Crystal  Symmetry  Case  Functional  Result
HfSn4S9Se  Cm  sheet, 1 layer  HSEsol  calculated minimum direct band gap 1.788 eV; directionally averaged hole effective mass (harmonic mean) 0.305 m_0
InGaNAs  R3m, #160  (11-20) surface, t_film = 5.6 Å  HISS  calculated minimum direct band gap 1.445 eV